DFT results

| Crystal | Space group | Functional | Remark | Energy of mixing from TiAu3 and HfAu3 in the Pm-3m structure [meV/atom] |
|---|---|---|---|---|
| HfTi2Au9 | P-3m1 | optB88-vdW | doubtful: it includes the strain energy of another functional's geometry | -4.111 |